DFT results

At the HSE06 with r2SCAN's spin-orbit shift level, a bilayer with MoS2 on top of Cu2WS4 shows a theoretical energy gap of the bottom layer of 2.485 eV and a theoretical energy gap of the top layer of 2.074 eV.